Calculated properties

We ran LC-ωPBE-D3(BJ)/SMD//B3LYP-D4 on the SiF3-CH2NH2 cluster (modelling a low-k film, as deposited or after a plasma) undergoing Si-C bond cleavage by HF in water (explicit solvation by 3 further H2O, 1 mol dm⁻³ etchant, by an associative mechanism) (remark: this method missed its lab check) and found that its ΔG of the reactant complex vs. separated reactants (25 °C) is -6.4 kJ/mol, its Gibbs free energy of the first transition state (Si-O bond formation and H transfer) relative to the separated reactants at 25 °C is 14.3 kJ/mol, its Gibbs free energy of the first intermediate (adduct) relative to the separated reactants at 25 °C is -54.5 kJ/mol, its G_rel of TS2 (Si–F forming, 3 × H transfer, 25 °C, zero at isolated reactants) is -12.1 kJ/mol, its ΔG of the second intermediate vs. separated reactants (adduct, 25 °C) is -56.2 kJ/mol and its ΔG of TS3 relative to separated reactants (Si–C bond breaking, H transfer, 25 °C) is 47.7 kJ/mol.

When H3O⁺-assisted hydrolysis of the Ti–N bond of Ti(OH)3-NHTi(OH)3 (a model cluster for the oxidized titanium nitride surface) in water (hydrolysis in 1 M etchant with 3 extra explicit solvent waters) is calculated with r²SCAN-D4/SMD//B3LYP-D4 (remark: this method missed its lab check; includes the metal's uptake of water; the metal may hold too few waters; forms with a further bridge, which can be much lower, were left out), the ΔG of the reactant complex vs. separated reactants (25 °C) is -42.6 kJ/mol and the ΔGPC relative to isolated reactants (T = 25 °C) is -103.9 kJ/mol.

When Si-Si bond oxidation in an aqueous medium with HO2⁻ as the oxidant (silicon represented by a Si(SiH3)F2-SiH3 cluster) (with 1 more explicit water and 1 M etchant, oxidation over multiple steps) is calculated with LC-ωPBE-D3(BJ)/SMD//B3LYP-D4 (remark: this method missed its lab check; with so few waters the separated reactants lie too high, so the etchant seems too reactive), the ΔG of the reactant complex vs. separated reactants (25 °C) is 23.2 kJ/mol, the Gibbs free energy of the first intermediate (adduct) relative to the separated reactants at 25 °C is 12.4 kJ/mol, the ΔG of TS2 relative to the separated reactants (Si–O formation and Si–O cleavage, 25 °C) is 16.9 kJ/mol, the Gibbs energy of intermediate II relative to the separated reactants, prior to bond cleavage, 25 °C is 2.0 kJ/mol, the Gibbs energy of the third transition state relative to the separated reactants (Si-O forms and Si-O breaks, 25 °C) is 10.4 kJ/mol and the ΔG(INT3, adduct) vs. separated reactants at 25 °C is -52.5 kJ/mol.

When H3O⁺-mediated Si–O bond hydrolysis in Si(CH3)(OH)2–OSiH3 (low-k SiCOH cluster model) in aqueous solution (1 M etchant, no further explicit water, associative path) is calculated with PBE0-D3(BJ)/SMD//B3LYP-D4 (remark: this method missed its lab check; with so few waters the separated reactants lie too high, so the etchant seems too reactive), the ΔG of the reactant complex vs. separated reactants (25 °C) is -16.2 kJ/mol, the relative Gibbs energy of TS1 (Si-O formation, 25 °C, separated reactants taken as zero) is 63.8 kJ/mol, the free energy of the adduct intermediate relative to the isolated reactants at 25 °C is 52.4 kJ/mol, the Gibbs free energy of TS2 (Si–O bond cleavage) relative to the separated reactants at 25 °C is 56.3 kJ/mol and the ΔGPC relative to isolated reactants (T = 25 °C) is 16.4 kJ/mol.